Within PBE+D3(BJ), NbWMo₂Se₈ (Pmm2) (-1.6% biaxial strain in the (010) plane) is found to have an E(ε) − E(0) of 7.479 meV per atom and an average in-plane stress (σxx + σyy)/2 (tensile > 0) of -3.715 GPa.